First-principles data

DFT-HSE06 predicts that the Fe<sub>6</sub>PdNi<sub>5</sub>(0 1 0) surface (#65) (15.9-Å-thick slab) has a magnetic moment per atom of 1.89 Bohr magnetons per atom.
DFT (LDA) predicts that the cubic CaZrF<sub>6</sub>(0 0 1) surface (#225) (12.8-Å-thick slab) has an ionization potential (IP) of 9.37 eV.
MACE-MPA-0 (machine-learned potential) gives Ti<sub>3</sub>Pd<sub>2</sub> (#123) a volume per atom of 16.0 Å³/atom.
DFT-HSE06 predicts that a neutral Mo-site vacancy (V<sub>Mo</sub>) in a sheet of HfMo<sub>2</sub>O<sub>8</sub> (33-atom host supercell) (remark: doubtful) has a computed max. energy gap near E<sub>F</sub> of 2.150 eV.
DFT-r2SCAN predicts that a neutral In-site vacancy (V<sub>In</sub>) (site 2 of 4) in In<sub>9</sub>SnBi<sub>2</sub> (#123) (24-atom host supercell) has a N(E) within ~0.4 eV of E<sub>F</sub> of 0.503 states/eV per atom.
DFT-r2SCAN gives neutral antisite Al on the Zn sublattice (Al<sub>Zn</sub>) in ordered ZnIn<sub>1.5</sub>Al<sub>0.5</sub>O<sub>4</sub> (#166) (28 atoms per supercell, pure elements as reference) an energy of formation of -1.54 eV.
r2SCAN+D3(BJ) gives a nanosheet of ordered BiSbS<sub>1.5</sub>Te<sub>1.5</sub> (#10) (1-layer) a formation enthalpy of -0.22 eV atom⁻¹.
HSE06+D3(BJ) gives a sheet of CdSbI (P21/m) (2 layers) a computed minimum vertical band gap of 0.852 eV.
DFT-PBEsol gives the TaRu<sub>5</sub>Si<sub>4</sub>(1 1 0) surface (#123) (6.2-Å-thick slab) a N(E) within ~0.2 eV of E<sub>F</sub> of 0.470 states/eV per atom.
SOGGA predicts that YRhCd<sub>4</sub> (#216) has a G<sub>H</sub> of 51.22 GPa, an isotropic Young's modulus in the Voigt–Reuss–Hill (VRH) scheme of 131.6 GPa, an elastic stiffness coefficient c<sub>11</sub> of 168.6 GPa, an elastic stiffness coefficient c<sub>12</sub> of 68.28 GPa, an elastic stiffness coefficient c<sub>44</sub> of 51.94 GPa and an ω<sub>max</sub>(Γ) of the simulation cell of 275.7 1/cm.
DFT-PBEsol predicts that the PbO<sub>2</sub>(0 1 0) surface (#58) (12.5-Å-thick slab) has a surface formation energy of 0.84 J m⁻².
vdW-DF-cx+U predicts that Ta<sub>2</sub>TiO<sub>6</sub> (#136) has a N(E) within ~0.4 eV of E<sub>F</sub> of 0.428 states/eV per atom, an electron spin polarization in an energy window around E<sub>F</sub> of -7.61 % and a largest local spin magnetic moment μ<sub>spin</sub> of 0.901 μ_B.